At the r²SCAN with HSE06 band edges level, the Si(110)/IrSi interface shows an electron barrier of 0.65 eV and a hole barrier of 0.47 eV. As measured, IrSi on Si has a Schottky barrier for electrons of 0.93 eV (n-type, highest reported value) and a Schottky barrier for holes of 0.13 eV (p-type). At the r²SCAN with HSE06 band edges level, the α-Ga$_2$O$_3$(0001)/TiOs interface (remark: this method failed its lab check) shows an electron barrier of 0.04 eV and a hole barrier of 4.58 eV. At the r²SCAN with hybrid band edges level, amorphous Si3N4 on InAs (remark: a learned potential made the glass; this method failed its lab check) shows an electron barrier of 3.179 eV and a hole barrier of 1.24 eV. At the r²SCAN with HSE06 band edges level, the Ge(111)/Ti$_3$Pt$_5$ interface (remark: this method failed its lab check) shows an electron barrier of 0.66 eV and a hole barrier of -0.01 eV. At the r²SCAN+rVV10 with HSE06 band edges level, a Ta$_2$AlC(0001) (P6$_3$/mmc)/GaSb(110) (F$\bar{4}$3m) Schottky contact (remark: this method failed a lab check: a barrier's change between two metals on one substrate) shows an electron barrier of 0.20 eV and a hole barrier of 0.41 eV. At the r²SCAN with HSE06 band edges level, Pd3Sn on ZnO(0001) (remark: this method failed its lab check) shows an electron barrier of 0.22 eV and a hole barrier of 2.28 eV. At the r²SCAN with HSE06 band edges level, the BP(001)/Pd$_2$Si interface (remark: this method failed a lab check: a barrier's change between two contacts on one III–V crystal; this method failed a lab check: a barrier's change between two nitrides or other such compounds on Si or Ge) shows an electron barrier of 1.45 eV and a hole barrier of 0.50 eV. According to r²SCAN+rVV10 with HSE06 band edges, a NbSb$_2$(20$\bar{1}$) (C2/m)/SrO(100) (Fm$\bar{3}$m) Schottky contact (remark: this method failed a lab check: a barrier's change between two metals on one substrate) has an electron barrier of 2.37 eV and a hole barrier of 2.41 eV. According to r²SCAN+rVV10 with HSE06 band edges, ZnTiO$_3$(10$\bar{1}$4) covered by Ir(111) has an electron barrier of 1.79 eV. According to r²SCAN+rVV10 with HSE06 band edges, a LaTe(100) (Fm$\bar{3}$m)/ZnO(10$\bar{1}$0) (P6$_3$mc) Schottky contact (remark: this method failed a lab check: a barrier's change between two metals on one substrate) has an electron barrier of -0.33 eV and a hole barrier of 2.85 eV. At the r²SCAN with HSE06 band edges level, TaRh3 on AlN(000-1) (remark: this method failed its lab check) shows an electron barrier of 2.40 eV and a hole barrier of 3.21 eV. According to r²SCAN+rVV10 with HSE06 band edges, 1L GaS on an Ir(111) electrode (remark: this method failed a lab check: a barrier's change between two contacts, against spectra) has an electron barrier of 0.942 eV and a hole barrier of 2.333 eV. According to r²SCAN+rVV10 with HSE06 band edges, Zr-terminated CaZrO$_3$(010) covered by Os(0001) has an electron barrier of 2.51 eV. At the r²SCAN with HSE06 band edges level, the ZnO(0001)/ScPd$_3$ interface (remark: this method failed its lab check) shows an electron barrier of -0.83 eV and a hole barrier of 3.33 eV. At the r²SCAN+rVV10 with HSE06 band edges level, P4/mmm TaRu(110) on C2/m HgCdO2(100) (remark: this method failed a lab check: a barrier's change between two metals on one substrate) shows an electron barrier of 0.15 eV and a hole barrier of 1.70 eV. According to r²SCAN with HSE06 band edges, the AlGaSb$_2$(110)/Sm interface (remark: this method failed a lab check: a barrier's change between two contacts on one III–V crystal; this method failed a lab check: a barrier's change between two nitrides or other such compounds on Si or Ge; 4f levels left out) has an electron barrier of 0.20 eV and a hole barrier of 0.64 eV. According to r²SCAN+rVV10 with HSE06 band edges, a La(100) (Fm$\bar{3}$m)/HfZrO$_4$(001) (P$\bar{1}$) [baddeleyite (001)] Schottky contact (remark: this method failed a lab check: a barrier's change between two metals on one substrate) has an electron barrier of 0.91 eV and a hole barrier of 4.46 eV. At the r²SCAN with HSE06 band edges level, Ni3B on AlGaAs2(001) (remark: this method failed its lab check) shows an electron barrier of 0.91 eV and a hole barrier of 0.83 eV. According to r²SCAN with HSE06 band edges, ErSb on ZnSe(001) (remark: this method failed a lab check: a barrier's change between two contacts on one III–V crystal; this method failed a lab check: a barrier's change between two nitrides or other such compounds on Si or Ge; 4f levels left out) has an electron barrier of 0.98 eV and a hole barrier of 1.31 eV. At the r²SCAN with HSE06 band edges level, the ZnO(0001)/In interface (remark: this method failed its lab check) shows an electron barrier of -0.24 eV and a hole barrier of 2.74 eV. As measured, In on ZnO has a Schottky barrier for electrons of 0.3 eV (300 K, n-type; average where reported values spread). At the r²SCAN with HSE06 band edges level, the GaN(000$\bar{1}$)/Pt$_3$Si interface (remark: this method failed its lab check) shows an electron barrier of 1.36 eV and a hole barrier of 1.79 eV. At the r²SCAN with HSE06 band edges level, the Si(110)/MoSi$_2$ interface, with H segregation (remark: this method failed its lab check) shows an electron barrier of 0.57 eV and a hole barrier of 0.55 eV. At the r²SCAN+rVV10 with HSE06 band edges level, a CoPt(100) (P4/mmm)/Ag$_2$O(110) (Pn$\bar{3}$m) Schottky contact (remark: this method failed a lab check: a barrier's change between two metals on one substrate) shows an electron barrier of 0.06 eV and a hole barrier of 0.97 eV. At the r²SCAN with HSE06 band edges level, the InAlAs$_2$(001)/TaB interface (remark: this method failed its lab check) shows an electron barrier of 0.70 eV and a hole barrier of 0.66 eV.